First-principles data

1. Nb2HfC3 (space group C2/m), C2/m order with 39% unlike pairs: r2SCAN (remark: doubtful: it includes the strain energy of another functional's geometry) total energy with respect to the C2/m configuration with 44% unlike-atom pairs 4.663 meV atom⁻¹